Crystal & Space group & System & Functional & Remark & Result \\
\hline
Co₂PtNi₄ & Imm2, orthorhombic & - & DFT-r2SCAN & - & magnetic moment per atom 1.02 μB/atom \\
C₂₂H₁₂N₂O₂S & P1̄, triclinic & P = 1 GPa & PBEsol+D3(BJ) & doubtful & effective mass of electrons 4.23 mₑ \\
PdNiGe₂ & P4mm, tetragonal & - & DFT (LDA) & doubtful: it includes the strain energy of another functional's geometry & formation energy from the elements -0.32 eV per atom \\
NiO & R-3m & -0.75% uniaxial strain along [1-100] & DFT-PBEsol & - & magnetic moment per atom 0.00 μB/atom \\
In6PAs5 & C222 & - & SOGGA11 & - & ΘD (elastic) 205.9 K \\
Pd₃Ag₂ & P4/mmm, tetragonal & - & DFT-r2SCAN & - & a-axis lattice constant 2.795 Å; c 20.19 Å; density ρ 11.27 g/cm³; average nearest-neighbor distance 2.787 Å; d_min(Pd–first shell) 2.769 Å; maximum distance from Pd to its first-shell neighbors 2.842 Å \\
Pb2Sn2SSe3 & P4mm & - & PET-OMAD-S (machine-learned potential) & - & Voigt–Reuss–Hill shear modulus 20.68 GPa; E_Hill 54.13 GPa; stiffness matrix element C11 80.40 GPa; stiffness matrix element C12 58.88 GPa; stiffness matrix element C13 7.83 GPa; stiffness matrix element C33 115.2 GPa \\
Sc₃IrRhPb & I4/mmm, tetragonal & I4/mmm ordered phase, 100% dissimilar pairs & vdW-DF-cx & doubtful: it includes the strain energy of another functional's geometry & formation energy from the elements -0.83 eV per atom \\